Computed values

According to HSE06 hybrid DFT, Cs2Sn2Cl5I (space group Amm2) has a cell parameter a of 5.619 Å, a b-axis length of 11.93 Å, a lattice constant c of 11.49 Å, a density of 3.481 g cm⁻³, a mean NN distance of 2.908 Å and a minimum first-shell distance around Cs of 3.574 Å. According to r2SCAN meta-GGA, CsCoS2 (space group Immm) has a cell parameter a of 5.368 Å, a b-axis length of 7.217 Å, a lattice constant c of 12.15 Å, a density of 3.613 g cm⁻³, a mean NN distance of 2.540 Å and an average distance between Co and its 4 nearest neighbours of 2.220 Å.